{"formula": "AlInSTe", "sg": "Pm, #6", "xc": "DFT (PBEsol)", "calculated band gap [eV]": 0.7}
{"formula": "AlZr", "sg": "P4/mmm, #123", "xc": "RPA@r²SCAN", "formation energy per atom [eV per atom]": -0.5, "measured": "AlZr (Cmcm): formation enthalpy -85 kJ/mol, or -0.44 eV/atom"}